{"compound": "hawleyite (CdS)", "system": "neutral interstitial H (H_i), sulfur-rich, 32 atoms/cell", "method": "GGA-PBEsol", "formation enthalpy [eV]": 1.64}
{"compound": "Hg3Zn2SeTe4", "space_group": "Cm", "system": "neutral Te vacancy (site 4 of 4), 30-atom cell, from the pure elements", "method": "r²SCAN", "formation enthalpy [eV]": 1.58}
{"compound": "S1 Ta1 Te1", "space_group": "No. 119", "system": "neutral Ta interstitial (Ta_i), supercell size: 24 atoms, reference: pure elements", "method": "SevenNet-0 (machine-learned potential)", "formation enthalpy [eV]": -0.30}
{"compound": "Mo2SSe3", "space_group": "P3m1", "system": "neutral S vacancy, under -1% of biaxial strain in the (0001) plane, 24-atom cell, from the pure elements", "method": "LDA", "remark": "doubtful: it includes the strain energy of another functional's geometry", "formation enthalpy [eV]": 3.71}